1. NaLi₃PtO₄ (space group No. 1): HSE06 (remark: doubtful: it includes the strain energy of another functional's geometry) E − E(Cm order, 58% unlike pairs) 71.59 meV/atom
2. CdGeI₄ (space group No. 12), P = 2 GPa: rev-vdW-DF2 calculated band-gap energy 1.70 eV
3. VZnGa2 (space group I-4m2), +1.2% uniaxial strain along [001]: PBEsol atomic volume 14.2 Å^3/atom
4. Be₃Hg₂Zn₃S₈ (space group No. 156): PET-OMat-S (machine-learned potential) ΔH_f -0.64 eV atom⁻¹